Compound  Space group  System  Functional  Remark  Result
MnTaMoO6  P42nm  -  DFT-r2SCAN  -  Curie–Weiss θ -23 K
Hf2RhIr  Cmcm  -  DFT-r2SCAN  -  principal component of the electric field gradient at the iridium site 22.1 ×10²¹ V/m²; electric field gradient asymmetry η at the iridium nucleus 0.39; magnitude of e²qQ/h at the Ir site 437 MHz; highest ν_NQR(Ir) 224 MHz
triclinic Na2HgIn2I6  P-1  -  r2SCAN+rVV10  -  magnitude of e²qQ/h at the Hg site 718 MHz; highest ν_NQR(Hg) 365 MHz
orthorhombic YIrIn4  Cmcm  recoil-free γ-ray resonance absorption by iridium-193  DFT-r2SCAN  -  Ir quadrupole splitting 1.45 mm/s; principal component of the electric field gradient at the iridium site 9.29 ×10²¹ V/m²; electric field gradient asymmetry η at the iridium nucleus 0.23
monoclinic InTaO3  C2/m  -  r2SCAN with spin–orbit coupling  -  σ/τ (undoped, best-conducting axis, 900 K) 5e-05 ×10¹⁸ per Ω m s; σ2/τ (undoped, 900 K) 4.8e-05 ×10¹⁸ per Ω m s; undoped conductivity-to-relaxation-time ratio in the third most conductive principal direction at 900 K 2.3e-05 ×10¹⁸ per Ω m s
monoclinic C6H4Cl2N2NiO  P2/c  at 300 K  r2SCAN+rVV10  -  median phonon group velocity (heat-carrying modes, κ_max direction) 1.9 km/s; median heat-carrier lifetime in the most thermally conductive direction 5.0 ps
tetragonal Ag2SnF6  P42/mnm  -  r2SCAN with spin–orbit coupling  The undoped crystal's own electrons and holes change the coefficient by 10 μV/K or more up to 10¹⁸ per cm³ at 900 K, and the second set's often at heavier doping and lower temperature too. Those values hang on the gap, and on giving electrons and holes the same relaxation time. r2SCAN usually makes a gap too narrow. HSE06 gives these bands a gap of 3.17 eV; The holes are so heavy that they may hop rather than move in bands, which the calculation assumes  ratio of electrical conductivity to relaxation time at 900 K without doping 0.00069 ×10¹⁸ per Ω m s
hexagonal Y3Mg3RhAu2  P-62m  recoil-free γ-ray resonance absorption by gold-197  DFT-r2SCAN  -  Au quadrupole splitting 0.76 mm/s; principal component of the electric field gradient at the gold site 7.18 ×10²¹ V/m²; electric field gradient asymmetry η at the gold nucleus 0.00